First-principles data

compound & case & functional & remark & result \\
\hline
the reaction SiF4* → SiF3* + F* on Co/Si-terminated CoSi(100) & - & r2SCAN+rVV10//rev-vdW-DF2 & not checked against measurements; the slab's lower magnetic state isn't used & reaction energy with each species adsorbed separately -0.64 eV \\
Me-amd* + HCOOH* → HMe-amd* + HCOO* on the Ni(111) surface & HMe-amd: N,N'-dimethylacetamidine, Me-amd: N,N'-dimethylacetamidinate & optB88-vdW//rev-vdW-DF2 & not checked against measurements & reaction energy with each species adsorbed separately -0.44 eV \\
the reaction CH2C* → CH2* + C* on Ni-terminated δ-Ni2Si(100) (axes b < a < c) & - & r2SCAN+rVV10//rev-vdW-DF2 & not checked against measurements & reaction energy with each species adsorbed separately 1.08 eV \\
*CH$_3$CH$_2$NHCH$_3$ → *CH$_3$NHCH$_2$CH$_2$ + *H on the Ni/Si-terminated NiSi(111) facet & - & RPBE//rev-vdW-DF2 & not checked against measurements & reaction energy with each species adsorbed separately -0.27 eV \\
amorphous HfO$_2$ with 6.7 OH/nm² & reaction O-H* + HfCp2Me2 → O-Hf(C5H5)2Me* + CH4 (HfCp2Me2 = bis(cyclopentadienyl)dimethylhafnium) at a full inhibitor layer of acetylacetone (enol) (bound by Hacac + OH* → C5H7O2* + H2O; 3.3 per nm²), less one molecule per cell,, 1.19 nm² cell & r2SCAN+rVV10 & not checked against measurements; one patch of a glass that a learned potential made & reaction energy from the separated reactants to the adsorbed products 0.28 eV \\
elementary step SiFI3* + * → SiFI2* + I* on tetragonal WSi2(112) with Si termination & - & r2SCAN+rVV10//rev-vdW-DF2 & not checked against measurements; the surface itself rearranges & reaction energy with each species adsorbed separately -1.87 eV \\
Si(100)-(2×1):H with one H per dimer atom & reaction PH2(tBu) → PH2* + tBu* (opening one of the surface's Si-Si bonds; PH2(tBu) = (tert-butyl)phosphine), 1.18 nm² cell & optB88-vdW//r2SCAN+rVV10 & not checked against measurements & ΔE$_{rxn}$ (separated reactants → adsorbed products, surface annealed) -0.33 eV \\
Al(N(CH$_3$)$_2$)Cl* → AlCl* + N(CH$_3$)$_2$* on the Al/Co-terminated CoAl(110) surface & - & r2SCAN+rVV10//rev-vdW-DF2 & this method puts whole depositions too far uphill; the slab's lower magnetic state isn't used & reaction energy with each species adsorbed separately -0.02 eV \\
amorphous SiO$_2$ with 4.1 OH/nm² & reaction O-H* + SiH3Cl → O-SiH2Cl* + H2, 1.45 nm² cell & rev-vdW-DF2//r2SCAN+rVV10 & not checked against measurements; one patch of a glass that a learned potential made; the slab has a lower form & reaction energy from the separated reactants to the adsorbed products -0.88 eV; ΔE$_{rxn}$ (separated reactants → separated products) -0.83 eV; ΔE$_{rxn}$ (separated reactants → separated products, surface annealed) -1.05 eV; desorption energy of the gaseous by-product 0.05 eV \\
NH$_3$* + F* → NH$_2$* + HF* on the Si-terminated IrSi(011) surface (b < a < c) & - & RPBE//rev-vdW-DF2 & not checked against measurements & reaction energy with each species adsorbed separately 1.53 eV \\
SiClF$_3$(ads) → SiClF$_2$(ads) + F(ads) on Si-terminated C54-phase TiSi$_2$(111) & - & r2SCAN+rVV10//rev-vdW-DF2 & not checked against measurements & reaction energy with each species adsorbed separately -0.06 eV \\
elementary step MoN(CO)2* → Mo(CO)2* + N* over Mo/N-terminated β-Mo2N(001) & - & r2SCAN+rVV10//rev-vdW-DF2 & this method puts whole depositions too far uphill; the surface itself rearranges & reaction energy with each species adsorbed separately -0.34 eV \\
a-Si$_2$N$_2$O (NH$_2$: 1.7 nm⁻², OH: 3.4 nm⁻², NH: 3.4 nm⁻²) & reaction N-H* + MoF6 → N-MoF5* + HF, 1.18 nm² cell & r2SCAN+rVV10 & not checked against measurements; its edge-sharing tetrahedra may be unusually reactive; one patch of a glass that a learned potential made; other bonds change too; the adsorbed by-product has given its proton to another atom; the slab has a lower form & reaction energy from the separated reactants to the adsorbed products -1.00 eV; desorption energy of the gaseous by-product 1.04 eV \\
the reaction Mo((CH3)3CN)2Cl2* + H* → Mo((CH3)3CN)2Cl* + HCl* on Mo(110) & - & optB88-vdW//rev-vdW-DF2 & this method puts whole depositions too far uphill & reaction energy with each species adsorbed separately 2.37 eV \\
bare W(110) surface & reaction Hf(NMe2)4 → C8H23HfN4* + H* (by C-H scission; Hf(NMe2)4 = tetrakis(dimethylamido)hafnium) at a full inhibitor layer of hexafluoroacetylacetone (enol) (bound by Hhfac → C5HO2F6* + ½ H2; 2.0 per nm²), 1.48 nm² cell & r2SCAN+rVV10 & not checked against measurements; a product has no bond to the surface, and might desorb; the inhibitors move aside, over an unknown barrier & reaction energy from the separated reactants to the adsorbed products -1.47 eV \\
amorphous Ta$_2$O$_5$ with 4.7 OH/nm² & reaction [C4H9S]* + HfCl4 → Cl* + [C4H9S]HfCl3 at a full inhibitor layer of butanethiol (bound by BuSH + OH* → C4H9S* + H2O; 3.1 per nm²), 1.27 nm² cell & ωB97M-V//r2SCAN+rVV10 & not checked against measurements; in the adsorbed product the ligand only bridges to the surface; one patch of a glass that a learned potential made; the slab has a lower form & reaction energy from the separated reactants to the adsorbed products -1.09 eV \\
the reaction SiHBr* → SiH* + Br* on Si-terminated Mo3Si(110) & - & optB88-vdW//rev-vdW-DF2 & not checked against measurements & reaction energy with each species adsorbed separately -0.09 eV \\
TiN(111), with a full layer of O in the places of the next N, and H on one O in three & reaction O-H* + Mo(NMe2)4 → O-Mo(NMe2)3* + HNMe2 (Mo(NMe2)4 = tetrakis(dimethylamido)molybdenum), 0.93 nm² cell & r2SCAN+rVV10 & not checked against measurements & ΔE$_{rxn}$ (separated reactants → separated products) -1.80 eV \\
clean AlAs(110) & reaction Ga(CH3)3(g) → Ga(CH3)2* + CH3* (dissociative adsorption; Ga(CH3)2 goes to the As atom and CH3 to the Al atom) at two bonded surface atoms (bare Al and bare As), 1.36 nm² cell & ωB97M-V//r2SCAN+rVV10 & not checked against measurements & product energy referenced to the separated reactants -1.76 eV \\
amorphous WO3 with 4.1 OH per nm² (a model of tungsten's native oxide) & reaction O-H* + MoO2Cl2 → O-MoO2Cl* + HCl at a full inhibitor layer of (dimethylamino)trimethylsilane (bound by SiMe3(NMe2) + H* → SiC3H9* + C2H7N; 2.7 per nm²), 1.46 nm² cell & r2SCAN+rVV10 & not checked against measurements; one patch of a glass that a learned potential made & ΔE$_{rxn}$ (separated reactants → separated products) 1.52 eV \\
Ru(PF$_2$)(PF$_3$)$_2$* → Ru(PF$_3$)$_2$* + PF$_2$* on Ru(0001) & - & RPBE//rev-vdW-DF2 & this method puts whole depositions too far uphill & reaction energy with each species adsorbed separately 0.45 eV \\
decomposition of surface-bound RuCl(CO) to surface-bound RuCl and CO on aluminum-terminated RuAl(100) & - & optB88-vdW//rev-vdW-DF2 & this method puts whole depositions too far uphill & reaction energy with each species adsorbed separately 1.16 eV \\
reaction Al(CH3)* → Al* + CH3* on Al/Sc-terminated Al3Sc(111) precovered with 9.5 C per nm² & 1.16 nm² cell & optB88-vdW//rev-vdW-DF2 & this method puts whole depositions too far uphill; the surface itself rearranges; the layer rearranges into a higher form than its reference, and a lower one may exist; the layer rearranges into a lower form than its reference; an adsorbed state may be short-lived; the layer has a lower arrangement that the search missed; may include a further rebuilding of the surface; the products may have a lower form, or attract & reaction energy with each species adsorbed separately 1.21 eV \\
the reaction Cu(C2H4)* → Cu* + C2H4* on Cu(111) & - & optB88-vdW//rev-vdW-DF2 & this method puts whole depositions too far uphill & reaction energy with each species adsorbed separately 0.57 eV \\
the reaction TiCpCl3* + AlCl3* → TiCpCl2* + AlCl4* on Al-terminated γ-TiAl(110) & - & RPBE//rev-vdW-DF2 & this method puts whole depositions too far uphill; may include the slab's own magnetism & reaction energy with each species adsorbed separately 0.00 eV \\
Nb(110) + 4.9 Cl nm⁻² (terrace) & etch step *NbOCl + *Cl → NbOCl2(g) (the Nb is an adatom, and takes Cl from the terrace), 1.23 nm² cell & rev-vdW-DF2//r2SCAN+rVV10 & not checked against measurements & ΔE to the adsorbed final state, prior to desorption 0.43 eV; ΔE$_r$ to the lowest-energy adsorbed product found 0.24 eV \\
Ti(CH$_3$)$_2$* → Ti(CH$_2$)(CH$_3$)* + H* on Si-terminated TiSi(210) (b < c < a) & - & optB88-vdW//rev-vdW-DF2 & this method puts whole depositions too far uphill & reaction energy with each species adsorbed separately 0.42 eV \\
conversion of hexafluoroacetylacetonate and H$_2$O$_2$ to hexafluoroacetylacetone (enol) and OOH on iridium (111) (all species adsorbed) & Hhfac: hexafluoroacetylacetone (enol), hfac: hexafluoroacetylacetonate & RPBE//rev-vdW-DF2 & not checked against measurements & reaction energy with each species adsorbed separately -0.07 eV \\
CNH* dissociation into NH* and C* on the Si-terminated NiSi$_2$(111) surface & - & RPBE//rev-vdW-DF2 & not checked against measurements & reaction energy with each species adsorbed separately 0.92 eV \\
CH$_2$CO* → CHCO* + H* on Pt(111) & - & RPBE//rev-vdW-DF2 & not checked against measurements & reaction energy with each species adsorbed separately 0.08 eV \\
clean tetragonal SrTiO$_3$(001) with SrO as the outermost layer & etch step Cl2(g) → Cl (on 1 O and 2 Sr) + Cl (on 2 Sr) (Cl2 breaking its Cl-Cl bond), 1.21 nm² cell & HSE06-D3(BJ)//r2SCAN+rVV10 & not checked against measurements & energy of reaction, separated reactants to product -2.29 eV \\
the reaction H2O* + I* → HI* + OH* on Si-terminated NbSi2(10-12) & - & r2SCAN+rVV10//rev-vdW-DF2 & not checked against measurements & reaction energy with each species adsorbed separately 0.58 eV \\